Calculated properties

formula	space group	functional	surface energy [J/m2]
monoclinic Ir4Ni8O32PdPt3 (001) surface	#3	r2SCAN	1.54